Simulation summary

| crystal | space group | case | experiment | method | remark | result |
|---|---|---|---|---|---|---|
| Ru2Ge | Fm-3m | - | - | HSEsol | - | computed energy gap 0.00 eV |
| CoFeCaSi2 | I-4m2 | - | - | rVV10 | - | computed energy gap 0.00 eV |
| NiCo3Cr | Cm | - | - | MEAM (force field) | - | mean atomic volume 11.1 A^3/atom |
| Pt3RhMo4 | Amm2 | - | - | vdW-DF-cx | - | mean density of states in a window of roughly ±0.2 eV centred on EF 0.632 states/eV per atom |
| Co3Si | Pm-3m | - | - | LDA | - | ΔHf -0.38 eV/atom |
| V3Ba2O9 | P2_1 | under biaxial strain of +1% in the (001) plane, other dimensions fixed | - | PBEsol | - | computed energy gap 0.00 eV |
| LaZnCd | P63/mmc | - | - | LDA+SOC | - | mean density of states in a window of roughly ±0.4 eV centred on EF 0.883 states/eV per atom |
| Ga3AlBa2O8 | P1 | - | - | r2SCAN | - | hole effective mass (harmonic mean over directions) 1.798 m_e; highest phonon frequency at q = 0 for the cell used in the calculation 868.9 1/cm; ΔH_mix relative to BaAl2O4 (Ama2) and BaGa2O4 (Ama2) 2.689 meV/atom |
| cubic perovskite FeSrO3 | - | under biaxial strain of +3% in the (110) plane, other dimensions fixed | unstrained FeSrO3 (cubic perovskite, Pm-3m): ordered moment = 2.7 μB (for Fe, 77 K, stoichiometric, helical order) | r²SCAN+rVV10 | - | mean density of states in a window of roughly ±0.2 eV centred on EF 0.138 states/eV per atom; spin polarization around the Fermi energy 50.74 %; maximum site-projected spin moment 3.462 μB |
| ZnSr2O2I2 | C2/m | - | - | PBEsol | - | compression modulus 36 GPa |
| WMoNb3 | Cmcm | - | - | r²SCAN+rVV10+SOC | - | mean density of states in a window of roughly ±0.4 eV centred on EF 0.836 states/eV per atom; ΔH_mix relative to Nb3Mo2 (I4/mmm) and Nb3W2 (I4/mmm) 1.817 meV/atom |
| chalcopyrite MgSiN2 | I-42d | - | - | r2SCAN | - | mean atomic volume 10.6 A^3/atom |
| Ti2Pt2GePb | R3m | - | - | B3LYP | - | computed minimum direct energy gap 1.966 eV |
| Sn2Ge3S2Se3 | R3m | - | - | LDA | doubtful: it relaxed to a cell whose proportions differ from the given one's by over 8%; without LO-TO splitting | ω_max(Γ) 247 1/cm |
| BiSbTe2S | P2/m | - | - | revTPSS | - | computed minimum direct energy gap 0.201 eV |
| Hg2MgTe3 | Cmc2_1 | - | - | WC | without LO-TO splitting | ω_max(Γ) 255 1/cm |